Simulation summary

Crystal & Symmetry & Functional & θ$_D$ from the mean sound velocity [K] & measured \\
\hline
ordered Si$_{0.5}$Sn$_{0.5}$ & P6$_3$/mmc & DFT-r2SCAN & 261.5 & - \\
ThAl2 & P6/mmm & DFT-PBEsol & 347.3 & - \\
VMoC$_2$ & P4/mmm & DFT-PBEsol & 826.6 & - \\
ScInAl2S6 & R3 & DFT-PBEsol & 416.7 & - \\
ordered InP$_{0.875}$As$_{0.125}$ & Cm & PET-OMAD-S (machine-learned potential) & 259.3 & - \\
ordered Ge$_{0.875}$Si$_{0.125}$ & P3m1 & DFT-r2SCAN & 396.6 & - \\
fluorite-type AuIn$_2$ & - & DFT-PBEsol & 174.6 & Debye temperature = 187 K \\
CaGe$_2$ & I4/mmm & PET-OMat-S (machine-learned potential) & 186.3 & - \\